IO<sub>6</sub>PtRb [P312] | N12-SX | theoretical energy band gap 3.90 eV
intermetallic Ba<sub>2</sub>CdBi<sub>2</sub> [Cmc2<sub>1</sub>] | PBEsol | arithmetic mean of the Voigt and Reuss shear moduli 15.12 GPa | Hill-averaged Young's modulus 38.66 GPa | largest normal-mode wavenumber at the simulation cell's Brillouin-zone center 118.7 cm-1 | Voigt-Reuss-Hill Poisson ratio ν<sub>VRH</sub> 0.278 | isotropic aggregate V<sub>P</sub> 2.660 km s⁻¹ | transverse sound velocity v<sub>t</sub> of the polycrystalline aggregate 1.474 km s⁻¹
ZnPbBi2 [I-42d] | HISS | volume 35.4 Å^3/atom
Al3P2As [Imm2], -0.8% biaxial strain in the (001) plane | GFN1-xTB (tight binding) | strain-induced change in total energy 0.850 meV per atom | avg. in-plane stress (+ = tension) -0.805 GPa